[HSE06] diamond cubic silicon, substitutional nickel (Ni_Si), μ_tot(q = 0) = 0 μB, μ_tot(q = -1) = 1 μB (remark: the spin is unsure; other motions may carry the capture; the carrier changes its orbital on the way; such barriers missed their lab check, and real ones can be far lower): Marcus activation energy for hole capture by the defect in charge state -1 = 0.29 eV
[r2SCAN-D4//ωB97X-D3(BJ)] gaseous Ru(PhEt)(chd), name: (1,3-cyclohexadiene)(ethylbenzene)ruthenium (remark: not checked against measurements; the ion is at best metastable): adiabatic electron affinity = -0.42 eV, VDE of the anion = 0.33 eV
[RPBE//rev-vdW-DF2] the reaction cyclo[CH2CH2CH2CH2CH]* → cyclo[CH2CH2CH2CHCH]* + H* on Si-terminated TiSi(210) (axes b < c < a) (remark: not checked against measurements): Δ_rE for separately adsorbed species = 0.20 eV
[HSE06] P substituting for In near the interface of HfO₂ with In-terminated InP(001), 3.6 Å into the InP from interface 1, the upper cation-terminated (001) face of InP against HfO2, at a site bonded to 4 P (remark: one site in one model; its depth differs with its charge): total spin magnetization in charge state +2 = 0.00 μB, nearest-neighbour distance of the P atom (P–O), q = +2 = 1.636 Å, Q(P) from IAO analysis, charge state +2 = 0.57 e